Calculated properties

1. amorphous SiO2 with 4.1 OH per nm², MoCl5 adsorbed on a full inhibitor layer of (tert-butyl)(dimethylamino)dimethylsilane (bound by SiMe2(tBu)(NMe2) + H* → SiC6H15* + C2H7N; 2.1 per nm²), less one molecule per cell,, 1.45 nm² cell: optB88-vdW//r2SCAN+rVV10 (remark: not checked against measurements; one patch of a glass that a learned potential made; the slab has a lower form) adsorption energy for molecular (undissociated) adsorption, negative if favorable -0.93 eV
2. β-Si₃N₄(0001) with 6.0 OH/nm² and 6.0 NH/nm², tetrakis(dimethylamido)molybdenum adsorbed, 1.50 nm² cell: HSE06-D3(BJ)//r2SCAN+rVV10 (remark: not checked against measurements; the slab has a lower form) adsorption energy for molecular (undissociated) adsorption, negative if favorable -0.95 eV
3. bare W(110), bis(ethylcyclopentadienyl)ruthenium adsorbed on a full inhibitor layer of butylphosphonic acid (bound by BuPO3H2 → PC4H10O3* + ½ H2; 5.4 per nm²), less one molecule per cell,, 1.48 nm² cell: optB88-vdW//r2SCAN+rVV10 (remark: not checked against measurements; the reference layer relaxed to a lower form) adsorption energy for molecular (undissociated) adsorption, negative if favorable -0.76 eV
4. amorphous Al₂O₃ with 7.2 OH/nm², bis(dimethylamino)dimethylsilane adsorbed, 1.11 nm² cell: ωB97M-V//r2SCAN+rVV10 (remark: not checked against measurements; one patch of a glass that a learned potential made; the slab has a lower form) adsorption energy for molecular (undissociated) adsorption, negative if favorable -1.52 eV
5. clean Ru(0001), (2,4-dimethylpentadienyl)(ethylcyclopentadienyl)ruthenium adsorbed on a full inhibitor layer of 3-hexyne (bound by hexyne → C6H9* + ½ H2; 3.2 per nm²), less one molecule per cell,, 1.57 nm² cell: optB88-vdW//r2SCAN+rVV10 (remark: not checked against measurements) adsorption energy for molecular (undissociated) adsorption, negative if favorable -0.80 eV
6. amorphous TiO2 with 4.1 OH per nm², tricarbonyl(trimethylenemethane)ruthenium adsorbed on a full inhibitor layer of (dimethylamino)trimethylsilane (bound by SiMe3(NMe2) + H* → SiC3H9* + C2H7N; 3.4 per nm²), less one molecule per cell,, 1.46 nm² cell: optB88-vdW//r2SCAN+rVV10 (remark: not checked against measurements; one patch of a glass that a learned potential made) adsorption energy for molecular (undissociated) adsorption, negative if favorable -0.76 eV
7. hydroxylated m-ZrO₂(-111) with 4.5 bridging OH/nm², tetrakis(dimethylamido)hafnium adsorbed on a full inhibitor layer of trimethoxy(propyl)silane (bound by Si(nPr)(OMe)3 + H* → SiC5H13O2* + CH4O; 2.3 per nm²), less one molecule per cell,, 1.33 nm² cell: rev-vdW-DF2//r2SCAN+rVV10 (remark: not checked against measurements) adsorption energy for molecular (undissociated) adsorption, negative if favorable -1.63 eV
8. bare Pt(111), bis(cyclopentadienyl)dihydridomolybdenum adsorbed, 1.07 nm² cell: optB88-vdW//r2SCAN+rVV10 (remark: not checked against measurements; its electronic state is in doubt; the adsorbed molecule has a nearly broken bond) adsorption energy for molecular (undissociated) adsorption, negative if favorable -2.77 eV
9. bare (100) face of TiN, acetylacetone (enol) adsorbed, 1.16 nm² cell: r2SCAN+rVV10 (remark: not checked against measurements) adsorption energy for molecular (undissociated) adsorption, negative if favorable -2.19 eV
10. clean Mo(110), H2O adsorbed on a full inhibitor layer of trimethoxy(propyl)silane (bound by Si(nPr)(OMe)3 → SiC5H13O2* + CH2O* + ½ H2; 2.0 per nm²), 1.54 nm² cell: optB88-vdW//r2SCAN+rVV10 (remark: r2SCAN+rVV10 missed its lab check on layers' densities and losses) adsorption energy for molecular (undissociated) adsorption, negative if favorable -0.48 eV
11. clean Co(0001), bis(cyclopentadienyl)cobalt adsorbed on a full inhibitor layer of (dimethylamino)trimethylsilane (bound by SiMe3(NMe2) → SiC5H14N* + ½ H2; 2.0 per nm²), 1.47 nm² cell: r2SCAN+rVV10 (remark: not checked against measurements) adsorption energy for molecular (undissociated) adsorption, negative if favorable -0.71 eV
12. amorphous HfO₂ with 6.7 OH/nm², (cyclopentadienyl)tris(dimethylamido)hafnium adsorbed on a full inhibitor layer of HCOOH (bound by HCOOH + OH* → CHO2* + H2O; 6.7 per nm²), less one molecule per cell,, 1.19 nm² cell: ωB97M-V//r2SCAN+rVV10 (remark: not checked against measurements; one patch of a glass that a learned potential made) adsorption energy for molecular (undissociated) adsorption, negative if favorable -1.19 eV
13. (0001) surface of wurtzite CoO bearing 5.7 bridging OH groups per square nanometre, representing cobalt native oxide, bis(ethylcyclopentadienyl)ruthenium adsorbed on a full inhibitor layer of butanethiol (bound by BuSH + OH* → C4H9S* + H2O; 5.7 per nm²), 1.40 nm² cell: r2SCAN+rVV10 (remark: not checked against measurements) adsorption energy for molecular (undissociated) adsorption, negative if favorable -0.52 eV
14. amorphous Ta₂O₅ with 4.7 OH/nm², tetrakis(dimethylamido)hafnium adsorbed on a full inhibitor layer of butylphosphonic acid (bound by BuPO3H2 + OH* → PC4H10O3* + H2O; 4.7 per nm²), 1.27 nm² cell: HSE06-D3(BJ)//r2SCAN+rVV10 (remark: not checked against measurements; one patch of a glass that a learned potential made; the slab has a lower form) adsorption energy for molecular (undissociated) adsorption, negative if favorable -0.72 eV
15. Si(100)-(2×1), with one H on each dimer atom, MoO2Cl2 adsorbed on a full inhibitor layer of butylphosphonic acid (bound by BuPO3H2 + H* → PC4H10O3* + H2; 5.1 per nm²), 1.18 nm² cell: r2SCAN+rVV10 (remark: not checked against measurements) adsorption energy for molecular (undissociated) adsorption, negative if favorable -0.35 eV
16. bare Cu(111), MoO2Cl2 adsorbed on a full inhibitor layer of pyridine (bound by pyridine → C5H4N* + ½ H2; 4.7 per nm²), 1.48 nm² cell: optB88-vdW//r2SCAN+rVV10 (remark: not checked against measurements; the adsorbed precursor is ionized, so this holds only at about one per cell) adsorption energy for molecular (undissociated) adsorption, negative if favorable -1.23 eV